Simulation summary

HfZr2Mn9 intermetallic (P3m1), (10-10) surface by RPBE (remark: on the HfMn2 side of (10−10), nearest to Mn) → RPBE energy barrier for dissociative chemisorption of N2(g) 0.04 eV
nickel palladium telluride NiPdTe (P4/nmm), (001) surface by RPBE (remark: on (001), next to Ni, Pd and Te) → RPBE energy barrier for dissociative chemisorption of N2(g) 5.35 eV, RPBE transition-state energy for N2 dissociation 5.347 eV, dissociative chemisorption energy of N2 with fragments on neighbouring sites at the RPBE level 4.89 eV
Y3Ge5 (Fdd2), (001) surface by RPBE (remark: on the second side of (001), next to Ge and Y) → RPBE energy barrier for dissociative chemisorption of N2(g) 1.48 eV, dissociative chemisorption energy of N2 with fragments on neighbouring sites at the RPBE level 0.01 eV
NbGe2 (P6222), (0001) surface by RPBE (remark: on (0001), next to Ge and Nb) → RPBE energy barrier for dissociative chemisorption of N2(g) 2.05 eV, DFT-RPBE N2 dissociation barrier relative to the adsorbed molecule 2.56 eV, dissociative chemisorption energy of N2 with fragments on neighbouring sites at the RPBE level 0.66 eV